First-principles data

Calculations on CsAgC2 (space group P42/mmc) with r2SCAN+rVV10 yield a bulk modulus of 26 GPa.